Crystal  Symmetry  Case  Theory  Result
Ga9Ir2  Pc  zinc substitutional on gallium (ZnGa) (site 4 of 9), 1-in-36 replacement  HSE  D(E) averaged from about 0.4 eV below to about 0.4 eV above E_F 0.172 states/eV per atom
Zn9Cu3Mg  P-1  neutral zinc monovacancy (VZn) (12-fold site), periodic cell with 26 atoms  vdW-DF-C09  D(E) averaged from about 0.4 eV below to about 0.4 eV above E_F 0.231 states/eV per atom
ZrSc6Se8  I4/mmm  -  GGA-PBEsol  D(E) averaged from about 0.4 eV below to about 0.4 eV above E_F 0.545 states/eV per atom
Mg5ZnGa4  P4/mmm  neutral Zn-on-Ga antisite (site 2 of 2), 40-atom cell  HSE  D(E) averaged from about 0.4 eV below to about 0.4 eV above E_F 0.305 states/eV per atom
Rh6MnSiAs3  P-6m2  neutral rhodium monovacancy (VRh) (4-fold site), periodic cell with 33 atoms  GGA-PBEsol  D(E) averaged from about 0.4 eV below to about 0.4 eV above E_F 0.491 states/eV per atom; spin polarization P close to the Fermi level -12.38 %; total magnetic moment per cell 12.96 μB; largest atomic spin magnetic moment 4.220 μB
Rh6YbP4  P3  -  BEEF-vdW  D(E) averaged from about 0.4 eV below to about 0.4 eV above E_F 0.443 states/eV per atom
In3WTi4  P4/mmm  neutral indium monovacancy (VIn) (13-fold site), periodic cell with 32 atoms  HISS  D(E) averaged from about 0.4 eV below to about 0.4 eV above E_F 0.449 states/eV per atom
GaCoZr4  P4/mcc  neutral gallium antisite on the cobalt site (GaCo), periodic cell with 24 atoms  r2SCAN+rVV10  D(E) averaged from about 0.4 eV below to about 0.4 eV above E_F 1.137 states/eV per atom
Cu2RhTa  I-4m2  -  GGA-PBEsol  D(E) averaged from about 0.4 eV below to about 0.4 eV above E_F 0.566 states/eV per atom
Zn6AuMn  P4/mmm  silver substitutional on zinc (AgZn) (next to 4 Mn and 8 Zn), 16.7% Ag substitution  DFT-LDA  D(E) averaged from about 0.4 eV below to about 0.4 eV above E_F 0.383 states/eV per atom; spin polarization P close to the Fermi level -24.98 %; total magnetic moment per cell 3.109 μB; largest atomic spin magnetic moment 3.016 μB
A15 IrNb3  -  chromium substitutional on niobium (CrNb), 1-in-24 replacement  mBEEF  D(E) averaged from about 0.4 eV below to about 0.4 eV above E_F 0.706 states/eV per atom; spin polarization P close to the Fermi level 2.11 %; largest atomic spin magnetic moment 2.163 μB
Ni7Sc  P-6m2  -  r²SCAN  D(E) averaged from about 0.4 eV below to about 0.4 eV above E_F 1.069 states/eV per atom; spin polarization P close to the Fermi level -67.20 %; largest atomic spin magnetic moment 0.730 μB